{"compound": "CaRhSn₂", "space_group": "P2₁/m", "method": "r2SCAN", "a [Å]": 4.368, "lattice constant b [Å]": 7.465, "cell length c [Å]": 5.867, "density ρ [g/cm³]": 7.112, "mean nearest-neighbour (NN) spacing [Å]": 2.795, "avg. distance from Ca to its 13 NNs [Å]": 3.348}
{"compound": "A15 Nb3Sn", "space_group": "Pm-3n", "system": "Zr substituting for Nb, 1 in 24", "method": "r2SCAN", "a [Å]": 5.318, "avg. dopant–NN distance (14 neighbors) [Å]": 3.124, "relative change in volume per atom [%]": 0.781}
{"compound": "Hf2Nb2S5Te3", "space_group": "Pm", "system": "Bi substituting for Te (site 3 of 3), 1 in 6", "method": "r²SCAN+D3(BJ)", "a [Å]": 6.211, "lattice constant b [Å]": 3.572, "cell length c [Å]": 13.17, "avg. dopant–NN distance (3 neighbors) [Å]": 2.970, "relative change in volume per atom [%]": -0.020}
{"compound": "Sc4AsTe3", "space_group": "Cmmm", "system": "Si substituting for As, 1 in 4", "method": "r2SCAN", "a [Å]": 8.265, "lattice constant b [Å]": 11.61, "cell length c [Å]": 4.058, "avg. dopant–NN distance (6 neighbors) [Å]": 2.661, "relative change in volume per atom [%]": 0.078}
{"compound": "Ba₃SrPt", "space_group": "R3̄m", "system": "lanthanum substituting for strontium (La_Sr), site fraction 1/7", "method": "PBEsol", "a [Å]": 8.755, "cell length c [Å]": 10.71, "avg. dopant–NN distance (12 neighbors) [Å]": 4.309, "relative change in volume per atom [%]": -0.790}
{"compound": "Cu₈Al", "space_group": "I4/mmm", "method": "r2SCAN", "a [Å]": 7.622, "cell length c [Å]": 3.633, "density ρ [g/cm³]": 8.425, "mean nearest-neighbour (NN) spacing [Å]": 2.530, "closest atom–atom distance [Å]": 2.523}
{"compound": "La2PdAu3Ge4", "space_group": "P-4m2", "system": "In substituting for Ge (site 2 of 3), 1 in 16", "method": "r2SCAN", "a [Å]": 4.443, "cell length c [Å]": 10.57, "avg. dopant–NN distance (4 neighbors) [Å]": 2.731, "relative change in volume per atom [%]": 0.785}
{"compound": "Ca₂Ag₄Al₅", "space_group": "Fmmm", "system": "cadmium substituting for aluminum (Cd_Al) (site 3 of 3), site fraction 1/15", "method": "r2SCAN", "a [Å]": 5.505, "lattice constant b [Å]": 9.392, "cell length c [Å]": 17.38, "avg. dopant–NN distance (6 neighbors) [Å]": 2.755, "relative change in volume per atom [%]": 0.853}
{"compound": "chalcopyrite CuAlS₂", "system": "selenium substituting for copper (Se_Cu), site fraction 1/8", "method": "r2SCAN", "a [Å]": 5.375, "cell length c [Å]": 10.41, "avg. dopant–NN distance (4 neighbors) [Å]": 2.569, "relative change in volume per atom [%]": 2.381}
{"compound": "RbCrC₂O₆", "space_group": "R3̄", "method": "HSE06", "a [Å]": 4.799, "cell length c [Å]": 19.38}
{"compound": "Na2AlScTe4", "space_group": "P2/m", "method": "HSE06", "a [Å]": 7.261, "lattice constant b [Å]": 4.127, "cell length c [Å]": 7.878, "density ρ [g/cm³]": 4.640, "mean nearest-neighbour (NN) spacing [Å]": 2.942, "avg. distance from Te to its 6 NNs [Å]": 3.057}
{"compound": "Pt₄Cu", "space_group": "R3̄m", "method": "r2SCAN", "a [Å]": 2.747, "cell length c [Å]": 33.69, "density ρ [g/cm³]": 19.10, "mean nearest-neighbour (NN) spacing [Å]": 2.673, "closest atom–atom distance [Å]": 2.625}
{"compound": "YCu₃P₂", "space_group": "C2/m", "method": "PBEsol", "a [Å]": 14.35, "lattice constant b [Å]": 3.810, "cell length c [Å]": 7.079, "density ρ [g/cm³]": 6.557, "mean nearest-neighbour (NN) spacing [Å]": 2.381, "lattice angle β of the conventional cell [degrees]": 116.6}
{"compound": "Ni6SiSb", "space_group": "P4/mmm", "system": "Ge substituting for Sb, 1 in 4", "method": "r2SCAN", "a [Å]": 3.568, "cell length c [Å]": 7.096, "avg. dopant–NN distance (12 neighbors) [Å]": 2.531, "relative change in volume per atom [%]": -1.694}
{"compound": "CrTi₃C₂N₂", "space_group": "P4mm", "system": "phosphorus substituting for carbon (P_C) (next to 1 Cr and 5 Ti), site fraction 1/8", "method": "PBEsol", "a [Å]": 3.024, "cell length c [Å]": 8.468, "avg. dopant–NN distance (6 neighbors) [Å]": 2.262, "relative change in volume per atom [%]": 3.375}
{"compound": "LiAlO2", "space_group": "I41/amd", "system": "Hg substituting for Al, 1 in 10", "method": "HSE06", "a [Å]": 3.942, "cell length c [Å]": 8.445, "avg. dopant–NN distance (6 neighbors) [Å]": 2.174, "relative change in volume per atom [%]": 5.830}
{"compound": "ordered GaP₀.₇₅As₀.₂₅", "space_group": "P222₁", "system": "tellurium substituting for arsenic (Te_As), site fraction 1/4", "method": "r2SCAN", "a [Å]": 5.571, "lattice constant b [Å]": 10.99, "cell length c [Å]": 5.566, "avg. dopant–NN distance (4 neighbors) [Å]": 2.655, "relative change in volume per atom [%]": 2.179}
{"compound": "Ca₅Au₄Ge", "space_group": "P4/mmm", "method": "r2SCAN", "a [Å]": 3.577, "cell length c [Å]": 18.35, "density ρ [g/cm³]": 7.503, "mean nearest-neighbour (NN) spacing [Å]": 3.113, "closest atom–atom distance [Å]": 3.106}
{"compound": "AgSb₂Te₄", "space_group": "R3̄m", "method": "r²SCAN+D3(BJ)", "a [Å]": 4.218, "cell length c [Å]": 40.64, "density ρ [g/cm³]": 6.857, "mean nearest-neighbour (NN) spacing [Å]": 2.968, "average interlayer spacing [Å]": 13.55}
{"compound": "TiNb₂AlC₃", "space_group": "R3m", "system": "vanadium substituting for niobium (6-fold site), site fraction 1/8", "method": "r2SCAN", "a [Å]": 3.115, "cell length c [Å]": 29.31, "avg. dopant–NN distance (6 neighbors) [Å]": 2.177, "relative change in volume per atom [%]": -1.401}
{"compound": "AgOF", "system": "thin film exposing the (010) face, ~10 Å thick, indexed on the ordered crystal's axes", "method": "PBEsol", "a [Å]": 4.848, "lattice constant b [Å]": 7.540, "mean nearest-neighbour (NN) spacing [Å]": 1.877}
{"compound": "In₆NPSb₄", "space_group": "Pmm2", "method": "r2SCAN", "a [Å]": 4.365, "lattice constant b [Å]": 13.24, "cell length c [Å]": 6.117}
{"compound": "PtNi₁₂Sb₃", "space_group": "P4/mmm", "method": "r2SCAN", "a [Å]": 3.671, "cell length c [Å]": 14.66}
{"compound": "beta-GaSe", "space_group": "P63/mmc", "system": "Na substituting for Se, 1 in 16", "method": "r²SCAN+D3(BJ)", "a [Å]": 3.733, "cell length c [Å]": 16.30, "avg. dopant–NN distance (3 neighbors) [Å]": 3.082, "relative change in volume per atom [%]": -0.444}
{"compound": "K₂PbZrSe₄", "space_group": "P2/m", "system": "arsenic substituting for selenium (As_Se) (6-fold site), site fraction 1/16", "method": "r2SCAN", "a [Å]": 7.390, "lattice constant b [Å]": 4.137, "cell length c [Å]": 7.912, "avg. dopant–NN distance (6 neighbors) [Å]": 3.050, "relative change in volume per atom [%]": -0.539}
{"compound": "Co₄Ni₃", "space_group": "Immm", "method": "PBEsol", "a [Å]": 2.429, "lattice constant b [Å]": 3.517, "cell length c [Å]": 17.04, "density ρ [g/cm³]": 9.398, "mean nearest-neighbour (NN) spacing [Å]": 2.426, "closest atom–atom distance [Å]": 2.423}
{"compound": "Sn₄Hg₂S₃Te₃", "space_group": "Pm", "method": "HSE06", "a [Å]": 7.576, "lattice constant b [Å]": 4.374, "cell length c [Å]": 11.04, "density ρ [g/cm³]": 6.308, "mean nearest-neighbour (NN) spacing [Å]": 2.709, "lattice angle β of the conventional cell [degrees]": 102.8}
{"compound": "Au₃In₅Sn", "system": "thin film exposing the (010) face, t_film ≈ 14 Å, surface ∥ parent {110}_cubic", "method": "PBEsol", "a [Å]": 4.624, "lattice constant b [Å]": 6.606, "mean nearest-neighbour (NN) spacing [Å]": 2.823, "separation of the outermost nuclei along the surface normal [Å]": 11.96}
{"compound": "Ruddlesden-Popper Sr₂TiO₄", "space_group": "I4/mmm", "system": "yttrium substituting for strontium (Y_Sr), site fraction 1/10", "method": "r2SCAN", "a [Å]": 3.889, "cell length c [Å]": 12.50, "avg. dopant–NN distance (9 neighbors) [Å]": 2.544, "relative change in volume per atom [%]": -0.675}
{"compound": "TiW₇", "space_group": "P4̄m2", "system": "chromium substituting for tungsten (Cr_W) (site 2 of 3), site fraction 1/28", "method": "r2SCAN", "a [Å]": 5.058, "cell length c [Å]": 5.000, "avg. dopant–NN distance (14 neighbors) [Å]": 2.911, "relative change in volume per atom [%]": -0.665}
{"compound": "Ti6ZnAs2", "space_group": "P-62m", "method": "r2SCAN", "a [Å]": 6.884, "cell length c [Å]": 3.518, "density ρ [g/cm³]": 5.778, "mean nearest-neighbour (NN) spacing [Å]": 2.592, "closest atom–atom distance [Å]": 2.486}
{"compound": "Fe₂Pt₃Ni", "space_group": "P4/mmm", "method": "r2SCAN", "a [Å]": 2.718, "cell length c [Å]": 11.08, "density ρ [g/cm³]": 15.32, "mean nearest-neighbour (NN) spacing [Å]": 2.658, "closest atom–atom distance [Å]": 2.639}